{"formula": "cubic C₅Si₃", "sg": "P4̄3m", "xc": "PBEsol", "heat of formation [eV per atom]": 0.16}
{"formula": "orthorhombic GeO₈Si₂Zr", "sg": "Amm2", "case": "at 1.5 GPa", "xc": "PBE", "me* [m₀]": 0.37}